Relaxed structures from a DFT study of the reaction N-GaMe2* + NH2 → N-GaMe(NH2)* + Me (ligand's substitution by a radical; following N-H* + GaMe3 → N-GaMe2* + CH4; the grafted Ga is bonded to one N and one NH2 of the surface) on GaN(10-10), with one NH2 on each top Ga and one H on each top N

They can include metastable forms and reference structures, such as a clean host or a free molecule. Learned potentials proposed many of the starting structures, and made any amorphous part.

A slab (CGa49H40N61), relaxed in r2SCAN+rVV10 with the first 72 atoms held:
151
Lattice="10.8451 0 0 -4.9375 9.0948 0 0 0 30" pbc="T T F"
H 2.153 0.94 6
H 4.947 2.454 6.001
H 7.739 3.969 6
H -0.313 5.485 6.001
H 2.476 7.002 6
H 5.27 8.517 6.001
H 4.32 0.944 6.148
H 7.113 2.458 6.148
H -0.94 3.975 6.149
H 1.854 5.49 6.149
H 4.644 7.007 6.148
H -3.407 8.523 6.148
N 1.445 0.383 6.471
N 4.237 1.899 6.471
N 7.03 3.414 6.471
N -1.023 4.93 6.472
N 1.769 6.446 6.472
N 4.561 7.962 6.471
H 8.385 1.216 7.479
H 0.332 2.733 7.479
H 3.125 4.248 7.479
H 5.918 5.764 7.479
H -2.136 7.279 7.479
H 0.656 8.796 7.479
Ga 1.394 0.711 8.309
Ga 4.186 2.227 8.309
Ga 6.978 3.742 8.309
Ga -1.074 5.258 8.31
Ga 1.718 6.775 8.31
Ga 4.51 8.29 8.309
N 8.537 0.934 8.448
N 0.484 2.45 8.448
N 3.276 3.966 8.448
N 6.068 5.481 8.448
N -1.985 6.997 8.448
N 0.807 8.513 8.448
Ga 6.809 0.778 9.312
N 3.084 0.95 9.274
Ga -1.244 2.294 9.312
N 5.876 2.466 9.274
Ga 1.548 3.81 9.312
N 8.668 3.982 9.274
Ga 4.341 5.326 9.312
N 0.615 5.498 9.275
Ga -3.712 6.842 9.312
N 3.407 7.013 9.274
Ga -0.92 8.357 9.312
N 6.199 8.529 9.274
N 7.122 0.198 11.128
Ga 2.79 1.514 11.105
N -0.93 1.714 11.127
Ga 5.582 3.03 11.106
N 1.862 3.23 11.127
Ga 8.374 4.546 11.106
N 4.654 4.746 11.127
Ga 0.321 6.062 11.106
N -3.399 6.261 11.127
Ga 3.113 7.577 11.106
N -0.607 7.777 11.128
Ga 5.905 9.093 11.105
Ga 5.421 0.001 12.048
N 1.697 0.198 12.031
Ga 8.213 1.517 12.047
N 4.49 1.714 12.031
Ga 0.16 3.033 12.048
N 7.282 3.229 12.032
Ga 2.952 4.549 12.048
N -0.771 4.745 12.031
Ga 5.744 6.064 12.048
N 2.021 6.261 12.031
Ga -2.309 7.58 12.048
N 4.813 7.777 12.031
Ga 1.399 0.761 13.868
N 8.518 0.957 13.876
Ga 4.185 2.272 13.868
N 0.466 2.47 13.874
Ga 6.973 3.787 13.865
N 3.258 3.986 13.879
Ga -1.076 5.306 13.861
N 6.05 5.503 13.875
Ga 1.717 6.82 13.859
N -2.005 7.019 13.878
Ga 4.51 8.339 13.862
N 0.788 8.534 13.876
Ga 6.815 0.762 14.795
N 3.096 0.96 14.802
Ga -1.234 2.275 14.798
N 5.882 2.473 14.797
Ga 1.557 3.78 14.797
N 8.675 3.985 14.776
Ga 4.356 5.302 14.796
N 0.628 5.497 14.777
Ga 7.138 6.824 14.796
N 3.419 7.013 14.777
Ga -0.914 8.343 14.797
N -4.633 8.537 14.783
Ga -0.004 0.03 16.601
N 7.12 0.206 16.619
Ga 2.822 1.521 16.648
N -0.917 1.728 16.625
Ga 5.554 3.012 16.634
N 1.867 3.215 16.631
Ga 8.36 4.565 16.589
N 4.665 4.742 16.634
Ga 0.306 6.088 16.587
N 7.431 6.259 16.627
Ga 3.097 7.605 16.586
N -0.609 7.786 16.622
N 1.711 0.158 17.489
N 7.301 3.201 17.473
Ga 2.96 4.53 17.519
N -0.765 4.731 17.45
N 2.034 6.233 17.463
N 4.812 7.773 17.454
Ga 8.25 1.472 17.584
N 4.502 1.704 17.598
Ga 0.173 3.031 17.596
Ga 5.744 6.07 17.579
Ga -2.285 7.532 17.576
Ga 0.501 9.082 17.583
H 7.148 3.493 18.437
H -0.993 5.109 18.379
H 1.806 6.581 18.401
H 4.589 8.145 18.387
H 1.588 0.468 18.458
N 8.65 0.831 19.308
N 3.345 3.998 19.337
N -1.882 6.832 19.279
N 0.916 8.35 19.288
N 0.316 2.619 19.409
N 5.767 5.728 19.441
Ga 4.254 2.214 19.484
H 1.884 8.557 19.527
H 9.515 1.298 19.601
H -0.984 7.13 19.648
H 4.017 4.688 19.703
H 1.137 2.122 19.755
H 6.559 5.21 19.806
H 2.496 3.998 19.897
H 3.032 0.096 20.019
H 7.956 1.074 20.006
H 5.738 6.597 19.964
H -2.586 6.914 20
H 0.047 3.345 20.06
H 0.364 8.724 20.053
N 2.885 1.087 20.189
H 6.705 2.885 20.272
C 5.782 2.504 20.711
H 2.812 1.176 21.199
H 6.032 1.578 21.234
H 5.464 3.232 21.463
